Crystal & Symmetry & System & Method & Result \\
\hline
NaFeAs2O7 & C2 & - & r2SCAN+U & largest atomic moment 4.05 μB; magnetisation 0.00 T; lead of parallel spins over the best other order -18 meV per magnetic atom \\
Mg17Hg12 & I-43m & - & r2SCAN & magnetic moment 0.00 μB/atom \\
rubidium metasilicate & Cmcm & - & HSE06 & calculated band gap 5.18 eV \\
TmPt9Sn2 & P-3m1 & (0001)-oriented surface & the study of adsorption in HSE06+D4 (starting from r2SCAN's structures) & adsorption energy of H by HSE06+D4 -0.88 eV; adsorption energy of S by HSE06+D4 -1.45 eV; adsorption energy of H less that of S by HSE06+D4 0.57 eV \\
TiRh3Ir8 & P-3m1 & - & r2SCAN & formation energy -0.25 eV/atom \\
PtAl3 & Pnma & - & r2SCAN & volume 16.2 Å³/atom \\
NaLi5Mo2Te3Se4 & P312 & - & r2SCAN+rVV10 & formation energy -0.93 eV/atom \\
YCoAl2 & Cmcm & - & r2SCAN & calculated band gap 0.00 eV \\